Within PET-OMAD-S+D3(BJ) (machine-learned potential), ordered In0.5Ga0.5S (space group #164) is found to have an isotropic shear modulus μ (Hill approximation) of 20.78 GPa, a VRH-averaged elastic modulus E of 52.93 GPa, a C11 of 92.81 GPa, a C12 of 32.39 GPa, a C13 of 16.40 GPa and a C33 of 53.13 GPa.